Tb3ONSe2 (C2/m, #12); DFT-r2SCAN; bulk modulus 80 GPa
KLi2NpI6 (R3, #146); r²SCAN+rVV10; sizes of spin moments (with spin-orbit coupling, Np) 3.73 μB; net spin moment (with spin-orbit coupling) 3.88 μB per formula unit
BaTh2S5 (P21/c); r²SCAN+rVV10; theoretical least direct gap 2.06 eV; theoretical band gap with spin-orbit coupling 2.03 eV
TlInGa2F8 (P-3m1, #164); DFT-HSE06; theoretical band gap 4.3 eV
YSc8 (I4/mmm); DFT-r2SCAN; unscreened plasma energy of free electrons 2.92 eV; least unscreened plasma energy over polarisations 2.73 eV; lowest plasmon 12.73 eV; plasmonic quality −ε1/ε2 at 633 nm 0.20; sunlight absorbed by an opaque piece 47 %; daylight through a 10 nm film 40 %
Ag2AlSn (P4/mmm, #123); DFT-r2SCAN; permittivity at 633 nm (ε1) -25; permittivity at 633 nm (ε2) 26
Mg4Pd2PtAu (R-3m); DFT-r2SCAN; states at the Fermi level 0.31 per eV per atom
Cs2BeCrS4 (Fddd, #70); r²SCAN+rVV10; magnetic moment 0.0 μB/atom